Simulation summary

Within r2SCAN, monoclinic Cu2SiS3 (space group Cc) (uniaxially strained by +1.2% along [001]) is found to have a minimum optical phonon frequency ω_min at the Γ point (imaginary modes negative) of 71.20 cm^-1, an average high-frequency dielectric constant of 7.974 and a long-wavelength index of refraction (isotropic average) of 2.824.
Within SevenNet-0 (machine-learned potential), hexagonal ordered Ta0.6Nb0.4N (space group P-6m2) is found to have a cell volume per atom of 11.0 Å³ per atom.